First-principles data

We ran LDA on r2SCAN+rVV10 geometries on a free-standing (101) slab of polar orthorhombic (Pca21) ZrO₂ with 8 cation layers (polar axis c, with 3 × (O replaced by NH) on each face per 37 Å² cell) (remark: not checked against measurements; includes the effect of the field from its faces' net charge; the bare film is only metastable; it may have no barrier to the lower form; only metastable) and found that its energy change from the bare film (per O replaced by NH, taking up NH3 and giving off H2O, negative if favorable) is 0.912 eV. When SiH₃CH₃ on the Si-terminated tetragonal MoSi₂(112) surface at an initial I coverage of 5.6 atoms/nm² (1.24 nm² cell) is calculated with r2SCAN+rVV10//rev-vdW-DF2 (remark: the same calculation in rev-vdW-DF2 missed its lab check on clean surfaces; the surface itself rearranges; the search may have missed a lower arrangement of the layer), the adsorption energy (negative if bound) is -0.32 eV and the change in adsorption energy from the clean surface (positive if weaker) is 0.00 eV. When an O atom (of a hydroxyl; neighbours Zn at 2.01 Å (which has 4 O), Zn at 2.08 Å (4 O), Zn at 2.14 Å (5 O); H at 0.974 Å; 0.97 Å from the defect) at interstitial H (charge +1; as a hydroxyl; nearest metals Zn at 2.5 Å, Zn at 2.5 Å, Zn at 2.5 Å, Zn at 2.6 Å and Zn at 2.8 Å) in amorphous In-Ga-Zn oxide (In:Ga:Zn = 5:1:6) is calculated with HSE06 ΔSCF on r2SCAN geometries (remark: a learned potential made the glass; includes a lasting rearrangement of the glass; without the cell's charged background, about 0.2 eV higher per unit of positive charge), the core-level O 1s binding-energy shift (relative to its element's mean in the defect-free film) is 1.89 eV. We ran TASK on r2SCAN geometries on InAlP₂ (space group P-4m2) in which C replaces 3.12% of the In atoms (3.4×10²⁰ cm⁻³) (ordered alloy, periodic array of neutral dopants, at the undoped r2SCAN lattice, site symmetry m, no spin-orbit coupling) (remark: not checked against measurements; another form is close in energy, and other methods may prefer it) and found that its calculated mean energy of the minority-spin C p level in the gap (above the valence band edge) is 1.63 eV, its calculated bottom of the minority-spin C p level in the gap (above the valence band edge) is 1.54 eV, its calculated top of the minority-spin C p level in the gap (above the valence band edge) is 1.67 eV, its filling of the minority-spin C p level in the gap is 0.0 % and its share on C of the minority-spin C p level in the gap is 37 %. When an N vacancy with added H near the interface of Si3N4 on the polar faces of GaN (5.1 Å into the amorphous Si3N4 from interface 1, the Ga face, (0001), of GaN against Si3N4) is calculated with HISS (remark: one site in one model; includes a wider rearrangement of the stack; its rebonding leaves an atom further out short of a bond; the passivant doesn't stay bonded at the defect; its depth differs with its charge; not checked against measurements), the binding energy (positive if bound) relative to a free H atom (Fermi level at the VBM of GaN) is 3.46 eV. We ran HISS on substitutional carbon (C_O) with additional hydrogen near the a-SiO₂/a-InGaZnO₄ heterointerface (1.7 Å into the amorphous InGaZnO4 from interface 1) (remark: one site in one model; includes a wider rearrangement of the stack; an unsure charge correction; its depth differs with its charge; the passivant doesn't stay bonded at the defect; a nearby site is lower; a lower state of another sort isn't counted; not checked against measurements) and found that its passivation reaction energy (negative if exothermic) exchanging atoms with H2 molecules (Fermi level at mid-gap of amorphous InGaZnO4) is -2.02 eV. We ran r2SCAN+rVV10 on monoclinic (P21/c) Hf0.5Zr0.5O2 with S on 1.56% of the anion sites (stress-free, one quasi-random Hf16Zr16O63S cell) and found that its mean Bader charge of Hf is 2.71 e, its mean Bader charge of Zr is 2.68 e, its mean Bader charge of O is -1.35 e and its mean Bader charge of S is -1.16 e. When perovskite NaTaO3 ((111) film at -2% biaxial strain, space group P21/c, pseudocubic axes a ≤ b ≤ c) is calculated with PBEsol (remark: the same calculation in r2SCAN+rVV10 missed its lab check; r2SCAN+rVV10 missed a lab check of how strain shifts anatase's soft mode; the soft mode is very sensitive to the pseudopotentials), the soft-mode frequency along a is 96 cm-1, the soft-mode frequency along b is 96 cm-1, the soft-mode frequency along c is 96 cm-1, the soft-mode share of the ionic permittivity along a is 0.14, the soft-mode share of the ionic permittivity along b is 0.48 and the soft-mode share of the ionic permittivity along c is 0.48. We ran r2SCAN on r2SCAN+rVV10 geometries on a surface Si atom (bonded to 4 Si, and to O of the adsorbate; 0.2 Å above the adsorbate-free surface's top heavy atom) beside intact adsorbed acetylacetone (enol) on Si(111)-2×2 with adatoms plus rest atoms, clean (coverage 0.65 per nm²) (remark: the real surface's full reconstruction is left out; at best metastable, as a reacted form is lower) and found that its Bader charge of Si (ground state) is 0.78 e and its Bader charge of Si (with the core hole, counting its charge) is 0.02 e. We ran LAK on r2SCAN geometries on an In atom (bonded to 5 O at 2.09 to 2.28 Å) in amorphous In-Zn oxide (In:Zn = 1:3) (defect-free, quenched sample 5) (remark: such values missed their lab check, which had only other elements; a learned potential made the glass) and found that its quadrupole coupling C_Q of ¹¹⁵In is 165 MHz. When Ge(OH)₃-SiH₃ Ge-Si bond oxidation by peracetic acid (PAA) with HF in water, cluster model of SiGe (3 further explicit waters, etchant at 1 mol/L, its parts already together, multistep oxidation) is calculated with r2SCAN-D4/SMD//B3LYP-D4 (remark: this method missed its lab check; in ωB97M-V/SMD it lies below a neighboring minimum, so is no barrier from that side), the Gibbs energy of the third transition state relative to the separated reactants (H transfer, 25 °C) is 33.3 kJ/mol and the Gibbs energy of the sixth transition state relative to the separated reactants (H transfer, 25 °C) is -11.0 kJ/mol. We ran ωB97M-V//ωB97X-D3(BJ) on the gas-phase dissociative ionization e⁻ + GaMe3(thf) → GaMe2(thf)⁺ + CH3 + 2 e⁻ (thf: tetrahydrofuran) (remark: not checked against measurements) and found that its thermochemical threshold energy at 0 K is 7.99 eV. We ran LC-ωPBE-D3(BJ)/SMD//B3LYP-D4 on the reaction in water in which H₂O₂, acting with the F⁻ anion, oxidizes the Ge–Si bond of Ge(OH)₃-SiH₃ (a molecular model of SiGe) (3 further explicit waters, etchant at 1 mol/L, its parts already together, multistep oxidation) (remark: this method missed its lab check; B3LYP-D4 and ωB97M-V disagree, so the saddle may be misplaced; ωB97M-V's barriers for Ge and SiGe are far above those from measured etch rates) and found that its Gibbs energy barrier at 25 °C (largest rise from the reactants or any minimum reached first) is 101.4 kJ/mol and its log10 of the Eyring rate per bond in s⁻¹ (25 °C, 1 mol/L of preassociated etchant) is -5.0. When Ca at the Σ3 (111)[1-10] symmetric tilt grain boundary in fcc Cu (one solute atom per 0.66 nm²) is calculated with RPBE (remark: only its sign in r2SCAN was checked against measurements), the Rice-Wang change in the work of separation per solute atom (negative if embrittling) (solute at its most stable site on either fracture surface) is -1.95 eV. When the reaction N2H4* → NH2NH* + H* on Ru(0001) precovered with 2.0 tmm per nm² (1.02 nm² cell, tmm: trimethylenemethane) is calculated with harmonic transition-state theory on optB88-vdW//rev-vdW-DF2 (remark: the same calculation in rev-vdW-DF2 missed its lab check on clean surfaces' barriers; any barrier to entering the layer is left out), the log10 of the reaction probability per collision from the gas (300 °C, if the layer doesn't block it) is 0.0. We ran ωB97X-D3(BJ) on the gas-phase ligand exchange Mo(CH2CHCH2)Cp(CO)2 + SiH2I2 → MoCpI(CO)2 + SiH2ICH2CHCH2 and found that its reaction entropy at 298 K and 1 bar is 41.2 J/(mol K) and its zero-point contribution to the reaction enthalpy is -5.0 kJ/mol.